Computed values

1. MgReS4 (space group Cmmm): MGGAC average DOS within approximately ±0.2 eV of the Fermi level 0.301 states/eV per atom, spin polarization near the Fermi level 33.41 %, max. atomic spin moment m_s 0.958 μ_B
2. RuRhNiAg (space group Cmm2): DFT (PBEsol) average DOS within approximately ±0.2 eV of the Fermi level 1.407 states/eV per atom, average v_F 2.710 10⁵ m/s
3. Fe3Sn2 (space group R-3m), at 3 gigapascals: r2SCAN meta-GGA average DOS within approximately ±0.2 eV of the Fermi level 0.460 states/eV per atom, spin polarization near the Fermi level -15.64 %, max. atomic spin moment m_s 2.424 μ_B [experimental value: Fe3Sn2 (rhombohedral, R-3m) at ambient pressure: ordered moment = 2.02 μB (for Fe, 4.2 K)]
4. Hf2Ti4PtSb (space group Pm): HSE06 hybrid DFT average DOS within approximately ±0.2 eV of the Fermi level 0.608 states/eV per atom